| Formula | Symmetry | Functional | Remark | Result |
|---|---|---|---|---|
| δ-WN | P-6m2 | r2SCAN meta-GGA | the crystal is unstable | energy released upon reaction with solid Ni 0.72 eV per Ni atom |
| cubic calcium sulfide (100) deposited on tetragonal AlGaAs2(001) [zincblende (100)] | - | r2SCAN+rVV10 with HSE06 band edges | - | VBO (CaS − AlGaAs2) -1.71 eV; CBO (CaS − AlGaAs2) -0.0609 eV |
| ordered Ta0.5Nb0.5N | P-6m2 | r2SCAN meta-GGA | - | net magnetic moment μ 0.00 μB per atom |
| rhombohedral barium hexafluorogermanate (11-20) with an orthorhombic diniobium carbide (100) overlayer, fit 2 | - | r2SCAN+rVV10 | this method failed a lab check: work of separation | W_sep 0.666 J/m² |